According to rev-vdW-DF2, SiH3SiH2SiH2 adsorbate on RuSi(110) in the CsCl structure, terminated by both Ru and Si, carrying 12.3 preadsorbed O per nm² (0.97 nm² of surface per periodic cell) (remark: the surface itself rearranges; the layer rearranges into a lower form than its reference; the search may have missed a lower arrangement of the layer; may include a further rebuilding of the surface) has a shortest Si–Ru bond length between adsorbate and surface of 2.48 Å, a nearest-neighbor distance from adsorbate Si to surface Si of 2.64 Å, a shortest H–Ru bond length between adsorbate and surface of 1.70 Å, a longest Si-H bond length in the adsorbate of 1.69 Å and a d_Si–Si of the adsorbed species of 2.37 Å.